With DD-RSH-CAM, we obtain for Cs$_{4}$TlI$_{4}$Cl (I4) a calculated smallest valence-to-conduction band gap at the same k-point of 6.160 eV.
With HSE12s, we obtain for MgSc$_{2}$Ta (Cmmm) (remark: doubtful: it relaxed to a cell whose proportions differ from the given one's by over 8%) a calculated bandgap of 0.00 eV.
With r2SCAN+D4, we obtain for Ba$_{2}$LaAgF$_{8}$ (I4/mmm) an average volume per atom of 17.8 Å^3/atom.
With r2SCAN, we obtain for HfTiMoPt (P4mm) (remark: without LO-TO splitting) a highest Γ-point phonon frequency of 281 1/cm.
Calculations on ZrCuAg (P4/nmm) with EAM (force field) (remark: without LO-TO splitting) yield a highest Γ-point phonon frequency of 216 1/cm.
With r2SCAN, we obtain for Al$_{2}$CO (I$\bar{4}$2d) a density of 3.054 g/cm^3, a mean NN distance of 1.922 Å, a unit cell dimension a of 4.409 Å, a c of 9.173 Å and an average distance from the O site to its 4 nearest neighbors of 1.962 Å. In experiments on Al2CO (wurtzite, P63mc), the density is 3.09 g/cm³ (X-ray density).
Calculations on beta-Ge$_{3}$N$_{4}$ (P6$_{3}$/m) (at 15 GPa) with r2SCAN yield a unit cell dimension a of 7.857 Å, a c of 3.021 Å, a density of 5.632 g/cm^3, a mean NN distance of 1.796 Å, a minimum first-shell coordination distance d$_{min}$ of N of 1.795 Å and a distance from N to its farthest first-shell neighbor of 1.809 Å. Experimentally, Ge3N4 (rhombohedral, R-3) at ambient pressure has a density of 5.25 g/cm³ (pycnometry). Experimentally, Ge3N4 (β, P63/m) at ambient pressure has a = 8.038, c = 3.074 Å.
Calculations on InBNP (Pmc2$_{1}$) with r2SCAN yield an E$_{form}$ of -0.18 eV/atom.
With PBEsol, we obtain for Ti$_{3}$WAl$_{2}$ (P4/mmm) an E$_{form}$ of -0.31 eV/atom.
With PET-MAD-S 1.6 (machine-learned potential), we obtain for Zn$_{3}$MoO$_{6}$ (R3) (+2% biaxial strain in the (0001) plane, other dimensions held) an E(ε) − E(0) of 5.730 meV/atom and an average in-plane normal stress (+ tensile, − compressive) of 3.691 GPa.
With GFN1-xTB (tight binding), we obtain for GeSi$_{7}$ (P$\bar{4}$m2) an average volume per atom of 22.3 Å^3/atom.
Calculations on LaIn (Imma) with LAK (remark: doubtful: it includes the strain energy of another functional's geometry) yield an E$_{form}$ of -0.62 eV/atom.
With PBEsol, we obtain for Al5N2PAs2 (R3m) an average volume per atom of 16.9 Å^3/atom.
With r2SCAN+D3(BJ), we obtain for SnMoS$_{3}$Te (P3m1) an average volume per atom of 23.2 Å^3/atom.
Calculations on Mg$_{2}$AuAl$_{3}$ (R$\bar{3}$m) with HSE06 yield a calculated bandgap of 0.00 eV.
With PBEsol, we obtain for MoRu$_{7}$ (Fmm2) a resistivity ρ at 300 K of 11.3 micro-ohm cm.
With GFN1-xTB (tight binding), we obtain for Ge7Si (R3m) (remark: without LO-TO splitting) a highest Γ-point phonon frequency of 314 1/cm.
Calculations on ThSi2-type YSi$_{2}$ with rev-vdW-DF2 (remark: without LO-TO splitting) yield a highest Γ-point phonon frequency of 419 1/cm.
With PBEsol, we obtain for CaPb$_{2}$SnTe$_{4}$ (P4/mmm) (-2.4% biaxial strain in the (001) plane) a min. optical phonon freq. at Γ (imag. as negative) of 24.48 1/cm.
With DD-RSH-CAM, we obtain for Ruddlesden-Popper Ba$_{2}$ZrO$_{4}$ (I4/mmm) (+2% uniaxial strain along [100], other dimensions held) a calculated smallest valence-to-conduction band gap at the same k-point of 5.984 eV.
Calculations on CaAl$_{2}$O$_{4}$ (P2$_{1}$/m) (+0.8% biaxial strain in the (001) plane) with HSE06 yield a calculated smallest valence-to-conduction band gap at the same k-point of 6.919 eV, an E(ε) − E(0) of 1.668 meV/atom and an average in-plane normal stress (+ tensile, − compressive) of 3.203 GPa.
With PBEsol, we obtain for VS$_{2}$ (P4$_{2}$/mnm) a density of 3.817 g/cm^3, a mean NN distance of 2.273 Å, a unit cell dimension a of 5.659 Å, a c of 3.127 Å and an average distance from the S site to its 3 nearest neighbors of 2.299 Å.
With rev-vdW-DF2, we obtain for CsTlGeCl$_{5}$Br (Imm2) (remark: without LO-TO splitting) a highest Γ-point phonon frequency of 278 1/cm.
With PBEsol, we obtain for KAg$_{2}$BiCl$_{6}$ (R$\bar{3}$) an average volume per atom of 30.1 Å^3/atom.
Calculations on Cs2AuScH6 (Cm) with r2SCAN yield a static dielectric constant ε$_{0}$ of 7.1.
With r2SCAN, we obtain for Lu4NbV3Si4 (I-42m) (remark: doubtful) a min. optical phonon freq. at Γ (imag. as negative) of 85.13 1/cm.
Calculations on ScZn$_{2}$Ga (P4/mmm) with LDA yield a mean density of states in a window of roughly ±0.2 eV centred on E$_{F}$ of 0.553 states/eV per atom and a ⟨v$_{F}$⟩ of 5.792 10⁵ m/s.
Calculations on La2PdCuGe2 (P-6m2) (at 6 GPa) with LDA yield an average volume per atom of 20.1 Å^3/atom.
With r2SCAN, we obtain for BaAgGe$_{3}$ (Fmm2) (remark: doubtful: the k-mesh, or the interpolation on it, may be too coarse) a unit cell dimension a of 6.589 Å and a unit-cell edge length b of 6.627 Å.
With r2SCAN, we obtain for GaAl$_{3}$Sb$_{3}$As (Pmm2) an average volume per atom of 27.6 Å^3/atom.
With PET-MAD-S 1.6 (machine-learned potential), we obtain for NaInZrF$_{6}$ (P312) a bulk modulus of 26 GPa.
With HSE06, we obtain for CdZn$_{4}$Se$_{5}$ (R3m) (-1.5% biaxial strain in the (0001) plane) an average volume per atom of 23.8 Å^3/atom.